Simulation summary

Task: estimate the r2SCAN meta-GGA result for AuTa5S (#216).
Answer: permittivity at 633 nm (ε1) 3.9 and permittivity at 633 nm (ε2) 23

Q: What does r2SCAN meta-GGA give for Pt3PdLa2Ge4 (#115)?
A: The interband ε2 (3 eV) is 7.8 and the interband ε2 (5 eV) is 8.1.

Q: What does r2SCAN meta-GGA give for BaPt2CuZn4 (R-3m)?
A: The nearest neighbours (Cu–Zn) is 2.42 Å, the nearest neighbours (Pt–Zn) is 2.57 Å and the nearest neighbours (Ba–Zn) is 3.34 Å.

Task: estimate the r2SCAN meta-GGA result for the 99Ru Mössbauer spectrum of InRu5Sc6 (#71).
Answer: mean isomer shift against Ru metal -0.13 mm/s

Task: estimate the r2SCAN meta-GGA result for Sn2ZnZr8 (#12).
Answer: electrons per atom (filled shells, Zr 4d) 3.2, band centre from the Fermi level (filled shells, Zr 4d) -1.45 eV, electrons per atom (filled shells, Zn 3d) 9.9, band centre from the Fermi level (filled shells, Zn 3d) -6.77 eV, electrons per atom (filled shells, Sn 5s) 1.3 and band centre from the Fermi level (filled shells, Sn 5s) -8.03 eV

Task: estimate the r2SCAN meta-GGA result for Ga4AuNi (#123).
Answer: elastic constant (C11) 152 GPa, elastic constant (C12) 72.2 GPa, elastic constant (C13) 93.5 GPa, elastic constant (C33) 146 GPa, elastic constant (C44) 46.3 GPa and elastic constant (C66) 33.9 GPa

Task: estimate the r2SCAN meta-GGA result for hexagonal perovskite Ru2TmBa3O9 (remark: 4f levels left out; 4f moments left out).
Answer: gap slope with pressure 16.1 meV/GPa, calculated gap slope with log volume -2.17 eV, log moment slope with log volume 0.14 and hydrostatic bulk modulus 135 GPa

Task: estimate the r2SCAN meta-GGA result for Al7Pd2Mg3 (#166).
Answer: resistivity times mean free path along worst axis 25.1 ×10⁻¹⁶ Ω m²

Task: estimate the r2SCAN meta-GGA result for IrMn2Si (#216).
Answer: colour CIELAB (L*) 76, colour CIELAB (a*) -3, colour CIELAB (b*) 3 and colour CIELAB (C*) 4

Q: What does r2SCAN meta-GGA give for NbP2 (#12)?
A: The permittivity at 633 nm (ε1) is 19 and the permittivity at 633 nm (ε2) is 17.

Q: What does r2SCAN meta-GGA give for Pd5Sb (Cmmm)?
A: The electrons per atom (filled shells, Pd 4d) is 9.4, the band centre from the Fermi level (filled shells, Pd 4d) is -2.67 eV, the electrons per atom (filled shells, Sb 5s) is 1.6, the band centre from the Fermi level (filled shells, Sb 5s) is -10.14 eV, the electrons per atom (filled shells, Sb 5p) is 3.0 and the band centre from the Fermi level (filled shells, Sb 5p) is -4.92 eV.

Task: estimate the r2SCAN meta-GGA result for FeZr3Sc3Sb2 (#189).
Answer: magnetisation 0.078 T and spin polarisation at Fermi level 8 %

Task: estimate the r2SCAN meta-GGA result for Zn3Ir2MgSi2 (#156).
Answer: elastic constant (C11) 306 GPa, elastic constant (C12) 169 GPa, elastic constant (C13) 56.1 GPa, elastic constant (C33) 234 GPa, elastic constant (C44) 63.1 GPa and elastic constant (C14) -4.8 GPa

Task: estimate the r2SCAN meta-GGA result for Y3Mg3Cu2Ga (P-62m).
Answer: width of hyperbolic range 0.00 eV and mean interband ε2 from 800 to 2500 nm 36

Q: What does r2SCAN meta-GGA give for SnCr4CuSe8 (#216)?
A: The field gradient Vzz (Cu) is 0.00 ×10²¹ V/m², the field gradient Vzz (Cr) is -1.38 ×10²¹ V/m², the field gradient's asymmetry (Cr) is 0.00, the quadrupole coupling size (Cr) is 5.00 MHz, the highest NQR line (Cr) is 2.50 MHz and the field gradient Vzz (Sn) is 0.00 ×10²¹ V/m².

Task: estimate the r2SCAN+rVV10 result for Bi4Ir (#88).
Answer: states at the Fermi level per eV per atom of its element (Ir 5d) 0.34, states at the Fermi level per eV per atom of its element (Bi 6s) 0.033 and states at the Fermi level per eV per atom of its element (Bi 6p) 0.32

Q: What does r2SCAN+rVV10 give for AuMgFrS2 (#67)?
A: The formation energy is -1.20 eV/atom.

Q: What does r2SCAN meta-GGA give for PtAc3O6 (#10)?
A: The electrons per atom (filled shells, Pt 5d) is 7.9, the band centre from the valence band top (filled shells, Pt 5d) is -2.84 eV, the electrons per atom (filled shells, Ac 6d) is 1.1, the band centre from the valence band top (filled shells, Ac 6d) is -2.72 eV, the electrons per atom (filled shells, Ac 5f) is 0.4 and the band centre from the valence band top (filled shells, Ac 5f) is -2.13 eV.

Q: What does r2SCAN meta-GGA give for PtCu4Au4 (I4/mmm)?
A: The unscreened plasma energy of free electrons is 6.34 eV, the plasmonic quality −ε1/ε2 at 633 nm is 0.81, the sunlight absorbed by an opaque piece is 29 %, the daylight through a 10 nm film is 31 %, the width of hyperbolic range is 0.00 eV and the mean interband ε2 from 800 to 2500 nm is 36.

Q: What does r2SCAN meta-GGA give for boralsilite (Al16Si2B6O37)?
A: The volume is 10.2 Å³/atom.

Q: What does HSE06 hybrid DFT give for Al2Ca3O6 (#139)?
A: The calculated band gap is 4.21 eV.

Task: estimate the r2SCAN+U result for Ga2UCl6 (P21/c).
Answer: net magnetic moment 0.22 μB/atom

Task: estimate the r2SCAN+rVV10 result for C8H12CuN6O4 (P-1).
Answer: mean Bader basin volume (Cu) 10.8 Å³, mean Bader basin volume (C) 9.7 Å³, mean Bader basin volume (O) 14.4 Å³, mean Bader basin volume (N) 11.7 Å³ and mean Bader basin volume (H) 6.0 Å³

Q: What does r2SCAN meta-GGA give for Ir2MnW (#123)?
A: The electrons per atom (filled shells, W 5d) is 4.9, the band centre from the Fermi level (filled shells, W 5d) is -3.64 eV, the electrons per atom (filled shells, Mn 3d) is 5.7, the band centre from the Fermi level (filled shells, Mn 3d) is -2.61 eV, the electrons per atom (filled shells, Ir 5d) is 7.9 and the band centre from the Fermi level (filled shells, Ir 5d) is -3.83 eV.